DFT results

compound & case & theory & remark & height above the adsorbate-free surface's top heavy atom [Å] \\
\hline
(1̄11) face of monoclinic-phase HfO₂ hydroxylated to 2.3 terminal and 2.3 bridging OH nm⁻² with 2.3 coadsorbed H₂O nm⁻² & N atom (in C9H17N2Zr; bonded to 2 C and Zr; N-C 1.44 Å, N-Zr 2.08 Å) of the adsorbed product of the step O-H* + ZrCp(NMe2)3 → O-Zr(C5H5)(NMe2)2* + HNMe2, coverage 0.76 per nm² & r²SCAN+rVV10 & the product may have lower forms & 2.1 \\